Computed values

cesium gold lead germanide Cs3AuPbGe3 in P21/m by r²SCAN+rVV10 -> shear modulus 9 GPa, Young's modulus 23.4 GPa
cesium gold sulfide CsAu3S2 in P63/mmc by HSEsol -> formation energy -0.47 eV/atom